Computed values

formula  space group  functional  result
tetragonal K<sub>2</sub>CoBr<sub>5</sub>  No. 107  r2SCAN+U+rVV10  absolute difference between majority- and minority-spin VBM energies 0.15 eV; opposite-spin CBM relative to the overall CBM 2.02 eV
tetragonal CsEu<sub>2</sub>Cl<sub>5</sub>  No. 140  r2SCAN+rVV10 shifted to the HSE06 gap  refractive index at 589 nm (E ⊥ c) 1.81; RI at 589 nm (along c) 1.74
InAlO3  Pnma  DFT (r2SCAN)  average atomic basin volume of indium from Bader analysis 11.0 Å³; average atomic basin volume of aluminum from Bader analysis 3.2 Å³; average atomic basin volume of oxygen from Bader analysis 11.6 Å³
Mg2Pd8Te  Immm  DFT (r2SCAN)  unscreened plasma energy of the conduction electrons 3.90 eV; smallest eigenvalue of the unscreened plasma frequency tensor 3.67 eV; −ε′/ε″ (633 nm) 0.32; fraction of incident sunlight absorbed by an opaque specimen 39 %; daylight transmittance of a 10 nm film 28 %; bandwidth of hyperbolic dispersion 0.00 eV
monoclinic La<sub>8</sub>AgZn<sub>2</sub>  No. 12  DFT (r2SCAN)  average atomic basin volume of lanthanum from Bader analysis 31.1 Å³; average atomic basin volume of silver from Bader analysis 34.8 Å³; average atomic basin volume of zinc from Bader analysis 31.3 Å³
orthorhombic Sc<sub>3</sub>CoC<sub>4</sub>  No. 71  DFT (r2SCAN)  3d orbital population per Sc atom (occupied states) 1.8; mean energy of the filled scandium 3d states measured from the Fermi level -2.99 eV; 3d orbital population per Co atom (occupied states) 7.7; mean energy of the filled cobalt 3d states measured from the Fermi level -2.04 eV; 2p orbital population per C atom (occupied states) 3.3; mean energy of the filled carbon 2p states measured from the Fermi level -4.39 eV
rhombohedral Gd<sub>6</sub>BCl<sub>12</sub>  No. 148  r2SCAN+rVV10  net spin moment 2.26 μ_B/atom
orthorhombic ordered CrTeI<sub>0.5</sub>Cl<sub>0.5</sub>  No. 25  r2SCAN+rVV10  DOS at E<sub>F</sub> 0.18 per eV per atom